zincblende beryllium sulfide in F-43m, No. 216, under uniaxial strain of -2% in the [001] direction; r2SCAN; theoretical lowest direct band-gap energy E_dir: 6.122 eV
HfCd2 in Fd-3m, No. 227; r2SCAN; density of states within about 0.2 eV of the Fermi energy: 1.116 states/eV per atom
CaZnPI in R3m; PET-MAD-S 1.6 (machine-learned potential); min. optical phonon freq. at Γ (imag. as negative): 70.35 cm⁻¹
Ba2NiCrO6 in P4/mmm, No. 123; HSE06; net spin moment: 0.21 μB/atom